According to DFT-PBEsol, AlCu$_{4}$Co$_{2}$ in R3m, rhombohedral has a volume per atom of 11.5 Å³ per atom.
At the DFT-HSE06 level, HfPt2P2 in P-3m1 (remark: doubtful: it includes the strain energy of another functional's geometry) shows an E$_{f}$ of -0.86 eV/atom.
At the PET-MAD-S 1.6 (machine-learned potential) level, Ta2Pt3 in Cmcm shows a volume per atom of 16.3 Å³ per atom.
At the HISS level, Sn$_{3}$Zn$_{6}$In$_{2}$Sr$_{4}$Ge$_{5}$ in Fmm2, orthorhombic (-0.75% (001) biaxial strain) (remark: doubtful) shows a density of electronic states g(E) within roughly 0.4 eV on either side of the Fermi level of 0.130 states/eV per atom.
According to DFT-r2SCAN, Al$_{5}$Zn$_{3}$Sr$_{2}$ in P-4m2, tetragonal (+1.5% (110) biaxial strain) has a total energy per atom referenced to zero strain of 3.149 meV/atom and an average of the two in-plane principal stresses (tension taken as positive) of 1.658 GPa.
At the DFT-HSE06 level, CdZnGeSe4 in I-4 (-4.5% biaxial strain in the (001) plane, other dimensions held) (remark: doubtful) shows a directionally averaged hole effective mass (harmonic mean) of 0.509 m0.
At the r2SCAN+D4 level, C$_{5}$H$_{12}$N$_{2}$S in P2$_{1}$/c, monoclinic (2 GPa) shows a directionally averaged hole effective mass (harmonic mean) of 3.086 m0.
According to SevenNet-l3i5 (machine-learned potential), BaAu2Ge in P63/mmc has an elastic tensor component C$_{44}$ of 13.27 GPa, a polycrystalline Poisson's ratio ν (Hill average) of 0.386, a polycrystalline longitudinal sound velocity of 2.802 km s⁻¹, a speed of sound (shear waves, polycrystal) of 1.208 km s⁻¹ and a Debye characteristic temperature from elastic data of 136.1 K.